Crystal & Symmetry & System & Theory & Result \\
\hline
SrNb2O3(PO4)2 & R-3m & (0001) surface, ending in half a plane of Sr over O & r2SCAN & vertical relaxation of surface strontium (negative towards the centre of the slab) -0.32 Å \\
IrCuSiS$_{4}$ (101) surface & Imma & top layer half a layer of Si, then Cu & r2SCAN & vertical relaxation of surface silicon (negative towards the centre of the slab) 0.04 Å \\
Cr$_{3}$InMn$_{2}$Se$_{8}$ (0001) surface & R$\bar{3}$m & top layer half a layer of In, then Mn & r2SCAN & vertical relaxation of surface indium (negative towards the centre of the slab) 0.07 Å \\
ZnLaAsO (10$\bar{1}$1) surface & R$\bar{3}$m & top layer Zn, then As and O & r2SCAN & vertical relaxation of surface zinc (negative towards the centre of the slab) -1.30 Å \\
SrAgZn & Imm2 & (110) surface, ending in half a plane of Sr over Ag & r2SCAN & vertical relaxation of surface strontium (negative towards the centre of the slab) -0.07 Å \\
CsFe$_{3}$Se$_{2}$O$_{6}$F$_{6}$ (10$\bar{1}$2) surface & P$\bar{3}$m1 & top layer F, then O & r2SCAN+U & vertical relaxation of surface fluorine (negative towards the centre of the slab) 0.00 Å \\
V$_{2}$CaO$_{6}$ (111) surface & C2/m & top layer O, then O and O & r2SCAN & vertical relaxation of surface oxygen (negative towards the centre of the slab) -0.03 Å \\
Ca3V2O8 & C2/m & (201) surface, ending in O over 2 O & r2SCAN & vertical relaxation of surface oxygen (negative towards the centre of the slab) 0.22 Å \\